DFT results

Formula & Symmetry & Case & Method & Remark & Result \\
\hline
orthorhombic Cu3In2Sn & Amm2 & - & SevenNet-0 (machine-learned potential) & - & lowest optical phonon frequency at Γ (imaginary shown as negative) -30.16 cm-1 \\
tetragonal MgGeZn2O4 & I-42m & - & MACE-MPA-0 (machine-learned potential) & - & lowest optical phonon frequency at Γ (imaginary shown as negative) 45.82 cm-1 \\
orthorhombic AgCu3 & Pmmn & - & PET-OMAD-S (machine-learned potential) & - & lowest optical phonon frequency at Γ (imaginary shown as negative) 64.87 cm-1 \\
monoclinic Sr2HfSe4 & P21/m & - & PET-OMat-S (machine-learned potential) & - & lowest optical phonon frequency at Γ (imaginary shown as negative) -37.73 cm-1 \\
trigonal NbMoAlC & P-3m1 & - & PBEsol & - & lowest optical phonon frequency at Γ (imaginary shown as negative) 83.94 cm-1 \\
SrCaSn2O6 & Pmn21 & - & SevenNet-0 (machine-learned potential) & - & lowest optical phonon frequency at Γ (imaginary shown as negative) 87.97 cm-1 \\
tetragonal CaCuAsF & P4/nmm & - & PBEsol & - & lowest optical phonon frequency at Γ (imaginary shown as negative) 89.38 cm-1 \\
Co2B & Fddd & - & SevenNet-l3i5 (machine-learned potential) & - & lowest optical phonon frequency at Γ (imaginary shown as negative) -46.23 cm-1 \\
tetragonal Ti2RuNiBi2 & I-42d & - & LC-ωPBE & - & lowest optical phonon frequency at Γ (imaginary shown as negative) 81.58 cm-1 \\
YCu2GeP & I4mm & - & HSE06 & - & lowest optical phonon frequency at Γ (imaginary shown as negative) -59.22 cm-1 \\
hexagonal UReB3 & P63/mmc & uniaxial [11-20] strain of +2.4% & r²SCAN & - & lowest optical phonon frequency at Γ (imaginary shown as negative) 120.4 cm-1 \\
tetragonal CsNa2AsSe4 & I-42m & - & r²SCAN & - & lowest optical phonon frequency at Γ (imaginary shown as negative) 31.96 cm-1 \\
orthorhombic Nb6Cr5Ni & Immm & - & SevenNet-0 (machine-learned potential) & - & lowest optical phonon frequency at Γ (imaginary shown as negative) 90.79 cm-1 \\
tetragonal AlTi4W5 & P4/mmm & - & EAM (force field) & doubtful: it relaxed to a cell whose proportions differ from the given one's by over 8% & lowest optical phonon frequency at Γ (imaginary shown as negative) 60.33 cm-1 \\
rhombohedral Hg3Mg4S3Te4 & R3m & - & PET-OMat-S (machine-learned potential) & - & lowest optical phonon frequency at Γ (imaginary shown as negative) 16.02 cm-1 \\
rhombohedral ZnSiO3 & R3c & - & SevenNet-0 (machine-learned potential) & - & lowest optical phonon frequency at Γ (imaginary shown as negative) 105.0 cm-1 \\
trigonal GaAl2P3 & P3m1 & uniaxial [0001] strain of -0.8% & GFN1-xTB (tight binding) & - & lowest optical phonon frequency at Γ (imaginary shown as negative) 73.24 cm-1 \\
cubic KBaSb & F-43m & - & LDA & - & lowest optical phonon frequency at Γ (imaginary shown as negative) 98.00 cm-1; birefringence (n_e − n_o) 0.000 \\
rhombohedral FeMn2TiO6 & R3 & - & r²SCAN & - & lowest optical phonon frequency at Γ (imaginary shown as negative) -1024 cm-1 \\
orthorhombic C12H4N4S3 & Pna21 & - & r2SCAN+D3(BJ) & - & lowest optical phonon frequency at Γ (imaginary shown as negative) 21.46 cm-1 \\
orthorhombic LaAuOS & Cmme & - & SevenNet-0 (machine-learned potential) & - & lowest optical phonon frequency at Γ (imaginary shown as negative) 34.54 cm-1 \\
orthorhombic Ag2GeS2Te & Cmc21 & - & MACE-MPA-0 (machine-learned potential) & - & lowest optical phonon frequency at Γ (imaginary shown as negative) 29.16 cm-1 \\
InMnGaBr6 & P312 & - & LDA & - & lowest optical phonon frequency at Γ (imaginary shown as negative) 34.72 cm-1 \\
tetragonal HgF & I4/mmm & pressurized to 1 GPa & r2SCAN+D3(BJ) & - & lowest optical phonon frequency at Γ (imaginary shown as negative) 43.80 cm-1 \\
triclinic Na2ZnBr2I2 & P1 & - & PBEsol & - & lowest optical phonon frequency at Γ (imaginary shown as negative) 28.72 cm-1; orientationally averaged electronic relative permittivity ε_r,∞ 3.092; n_∞ (orientational average) 1.758 \\
cubic SrGeBr6 & Fm-3m & - & PBEsol & - & lowest optical phonon frequency at Γ (imaginary shown as negative) -42.41 cm-1 \\
rhombohedral PbSnSTe & R3m & - & SevenNet-l3i5 (machine-learned potential) & - & lowest optical phonon frequency at Γ (imaginary shown as negative) -61.61 cm-1 \\
tetragonal NbRu5CuAl5 & I-4m2 & - & SevenNet-l3i5 (machine-learned potential) & - & lowest optical phonon frequency at Γ (imaginary shown as negative) 93.41 cm-1 \\
HgZn7S7Se & P3m1 & - & Stillinger-Weber (force field) & - & lowest optical phonon frequency at Γ (imaginary shown as negative) 25.79 cm-1 \\
tetragonal Co2IrNi3Ga2 & P-4m2 & - & PBEsol & - & lowest optical phonon frequency at Γ (imaginary shown as negative) 115.0 cm-1 \\
tetragonal HfTaZr2Ge2 & P4mm & - & PET-OMAD-S (machine-learned potential) & - & lowest optical phonon frequency at Γ (imaginary shown as negative) 69.03 cm-1 \\
V2CrMn & P4/mmm & - & PBEsol & - & lowest optical phonon frequency at Γ (imaginary shown as negative) 219.3 cm-1 \\